DFT-HSE06 run on Hg2Zn2Se3Te (Cm), +2.4% biaxial strain in the (001) plane finished: calculated min. direct gap = 0.620 eV
WC run on monoclinic strontium calcium lead sulfide (Sr₂CaPbS₄) (P2/m, monoclinic) finished: calculated min. direct gap = 2.432 eV